First-principles data

PET-OMat-S (machine-learned potential) gives TaNbN2 in P-6m2 a softest optical mode frequency at q = 0 (negative if unstable) of 158.8 cm⁻¹.
SevenNet-l3i5 (machine-learned potential) gives K2MgH2F2 in I4/mmm a softest optical mode frequency at q = 0 (negative if unstable) of 90.96 cm⁻¹.
PBEsol gives HfTi2N3 in P-3m1 a softest optical mode frequency at q = 0 (negative if unstable) of 147.7 cm⁻¹.
MEAM (force field) predicts that MnCo3 in P4/mmm has a softest optical mode frequency at q = 0 (negative if unstable) of 190.0 cm⁻¹.